Calculated properties

- cubic BN, Fe interstitial, 1 × 10²⁰ cm⁻³ defects in the +1 charge state, 1 unpaired electron each, excluding scattering by free carriers: HSE06 (partly with r2SCAN force constants) + T-matrix and Boltzmann transport (remark: the same calculation in r2SCAN missed its lab check on dopants that give free carriers; the defect's scattering is probably a little low; leaves out scattering by the defect's spin or reorientation; from a small supercell, whose images affect the defect strongly; rough, as a distortion around the defect is nearly unstable) mean phonon-defect scattering rate at 3 THz (force-constant perturbation only) 7.4 ns⁻¹, mean phonon-defect scattering rate at 4 THz (force-constant perturbation only) 48 ns⁻¹, mean phonon-defect scattering rate at 6 THz (force-constant perturbation only) 390 ns⁻¹, mean phonon-defect scattering rate at 8 THz (force-constant perturbation only) 430 ns⁻¹, mean phonon-defect scattering rate at 12 THz (force-constant perturbation only) 220 ns⁻¹, mean phonon-defect scattering rate at 16 THz (force-constant perturbation only) 170 ns⁻¹
- beta-Si3N4, P substituting for Si, charge state -3, off-site P (interstitial–vacancy-like), free-carrier scattering neglected, defect concentration 1×10²⁰ cm⁻³: PBEsol (partly with r2SCAN force constants) + T-matrix and Boltzmann transport (remark: the same calculation in r2SCAN missed its lab check on dopants that give free carriers; the defect's scattering is probably a little low; this method makes the pure crystal's conductivity far too high) mean phonon-defect scattering rate at 2 THz (force-constant perturbation only) 1.2 ns⁻¹, mean phonon-defect scattering rate at 3 THz (force-constant perturbation only) 11 ns⁻¹, mean phonon-defect scattering rate at 4 THz (force-constant perturbation only) 40 ns⁻¹, mean phonon-defect scattering rate at 6 THz (force-constant perturbation only) 220 ns⁻¹, mean phonon-defect scattering rate at 8 THz (force-constant perturbation only) 220 ns⁻¹, mean phonon-defect scattering rate at 12 THz (force-constant perturbation only) 200 ns⁻¹
- tetragonal rutile SnO2, S substituting for O, N_defect = 1E+20 cm-3, zero defect charge: PBEsol (partly with r2SCAN force constants) + T-matrix and Boltzmann transport (remark: the same calculation in r2SCAN missed its lab check) mean phonon-defect scattering rate at 1.5 THz (force-constant perturbation only) 0.90 ns⁻¹, mean phonon-defect scattering rate at 2 THz (force-constant perturbation only) 4.0 ns⁻¹, mean phonon-defect scattering rate at 3 THz (force-constant perturbation only) 58 ns⁻¹, mean phonon-defect scattering rate at 4 THz (force-constant perturbation only) 53 ns⁻¹, mean phonon-defect scattering rate at 6 THz (force-constant perturbation only) 71 ns⁻¹, mean phonon-defect scattering rate at 8 THz (force-constant perturbation only) 83 ns⁻¹
- ZnO, Cu substituting for Zn, defect charge +1, spin moment 2 μB, concentration 1·10²⁰ cm⁻³, neglecting scattering by free electrons and holes: HSE06 (partly with r2SCAN force constants) + T-matrix and Boltzmann transport (remark: the same calculation in r2SCAN missed its lab check on dopants that give free carriers; the defect's scattering is probably a little low; leaves out scattering by the defect's spin or reorientation; the change in the bonds probably reaches beyond the atoms calculated; from a small supercell, whose images affect the defect strongly) mean phonon-defect scattering rate at 1.5 THz (force-constant perturbation only) 10 ns⁻¹, mean phonon-defect scattering rate at 2 THz (force-constant perturbation only) 36 ns⁻¹, mean phonon-defect scattering rate at 3 THz (force-constant perturbation only) 30 ns⁻¹, mean phonon-defect scattering rate at 4 THz (force-constant perturbation only) 28 ns⁻¹
- ZnInGaO4 in R3m, #160, Mg substituting for In, ordered approximant, net defect charge +1 e, 1×10²⁶ defects/m³, e-ph scattering omitted: r2SCAN + T-matrix and Boltzmann transport (remark: this method missed its lab check on dopants that give free carriers; the defect's scattering is probably a little low; the real, disordered material conducts heat much less well) mean phonon-defect scattering rate at 0.5 THz (force-constant perturbation only) 0.058 ns⁻¹
- 4H-SiC in P63mc, Fe on Si's site, 4H polytype, hexagonal (h) Si site, charge +2, 2 unpaired electrons, no free-carrier scattering, 1e20 defects/cm³: HSE06 (partly with r2SCAN force constants) + T-matrix and Boltzmann transport (remark: the same calculation in r2SCAN missed its lab check on dopants that give free carriers; the defect's scattering is probably a little low; leaves out scattering by the defect's spin or reorientation; from a small supercell, whose images affect the defect strongly) mean phonon-defect scattering rate at 2 THz (force-constant perturbation only) 0.17 ns⁻¹, mean phonon-defect scattering rate at 3 THz (force-constant perturbation only) 0.84 ns⁻¹, mean phonon-defect scattering rate at 4 THz (force-constant perturbation only) 2.6 ns⁻¹, mean phonon-defect scattering rate at 6 THz (force-constant perturbation only) 14 ns⁻¹, mean phonon-defect scattering rate at 8 THz (force-constant perturbation only) 80 ns⁻¹, mean phonon-defect scattering rate at 12 THz (force-constant perturbation only) 75 ns⁻¹
- GaAs, F interstitial, 1×10²⁰ cm⁻³ of defects in the +1 charge state, neglecting phonon-carrier scattering: r2SCAN + T-matrix and Boltzmann transport (remark: this method missed its lab check on dopants that give free carriers; the defect's scattering is probably a little low; rough, as an atom is too loosely held to be harmonic; its structure depends on the supercell's size) mean phonon-defect scattering rate at 0.5 THz (force-constant perturbation only) 0.070 ns⁻¹, mean phonon-defect scattering rate at 1 THz (force-constant perturbation only) 110 ns⁻¹, mean phonon-defect scattering rate at 1.5 THz (force-constant perturbation only) 25 ns⁻¹, mean phonon-defect scattering rate at 2 THz (force-constant perturbation only) 47 ns⁻¹, mean phonon-defect scattering rate at 3 THz (force-constant perturbation only) 38 ns⁻¹, mean phonon-defect scattering rate at 4 THz (force-constant perturbation only) 6.5 ns⁻¹
- β-Ga2O3 in C2/m, #12, Fe substituting for Ga, octahedrally coordinated Ga site, +1 charge state, spin with 2 unpaired electrons, without carrier scattering, 1e20 cm⁻³ defects: PBEsol (partly with r2SCAN force constants) + T-matrix and Boltzmann transport (remark: the same calculation in r2SCAN missed its lab check on dopants that give free carriers; the defect's scattering is probably a little low; leaves out scattering by the defect's spin or reorientation; the change in the bonds probably reaches beyond the atoms calculated; the longest shear waves are probably too slow; sensitive to a small gap between the defect's levels) mean phonon-defect scattering rate at 1 THz (force-constant perturbation only) 0.099 ns⁻¹